Relaxed structures from a DFT study of a free-standing 3.05 nm thick (10-10) film of TaN (P-6m2); 24 atomic layers, unlike faces with the top one Ta-terminated

They can include metastable forms, forms that only their symmetry keeps from distorting, and reference structures, such as a clean host or a free molecule. Many lattices were held, and may come from another functional.

A film (12 N and 12 Ta atoms), relaxed in PBEsol:
24
Lattice="2.8862 0 0 0 2.9372 0 0 0 43.8" pbc="T T F"
N 1.443 0 7.742
Ta 0 1.469 8.326
N 1.443 1.469 10.078
Ta 0 0 10.907
N 1.443 0 12.606
Ta 0 1.469 13.445
N 1.443 1.469 15.141
Ta 0 0 15.981
N 1.443 0 17.674
Ta 0 1.469 18.516
N 1.443 1.469 20.208
Ta 0 0 21.051
N 1.443 0 22.742
Ta 0 1.469 23.585
N 1.443 1.469 25.276
Ta 0 0 26.119
N 1.443 0 27.809
Ta 0 1.469 28.652
N 1.443 1.469 30.341
Ta 0 0 31.183
N 1.443 0 32.871
Ta 0 1.469 33.721
N 1.443 1.469 35.382
Ta 0 0 36.243

A film (12 N and 12 Ta atoms), relaxed in r2SCAN:
24
Lattice="2.8862 0 0 0 2.9372 0 0 0 43.8" pbc="T T F"
N 1.443 0 7.63
Ta 0 1.469 8.23
N 1.443 1.469 9.994
Ta 0 0 10.834
N 1.443 0 12.544
Ta 0 1.469 13.39
N 1.443 1.469 15.098
Ta 0 0 15.945
N 1.443 0 17.649
Ta 0 1.469 18.496
N 1.443 1.469 20.199
Ta 0 0 21.047
N 1.443 0 22.748
Ta 0 1.469 23.597
N 1.443 1.469 25.298
Ta 0 0 26.147
N 1.443 0 27.847
Ta 0 1.469 28.697
N 1.443 1.469 30.396
Ta 0 0 31.247
N 1.443 0 32.946
Ta 0 1.469 33.804
N 1.443 1.469 35.472
Ta 0 0 36.345
